Ag segregated at the Σ5 (310)[001] symmetric tilt grain boundary in fcc Ir, area per solute atom of 0.94 nm² by DFT (r2SCAN) (remark: this method missed its lab check) => solute segregation energy to the lowest-energy site from a substitutional site in bulk Ir (negative if bound) -1.04 eV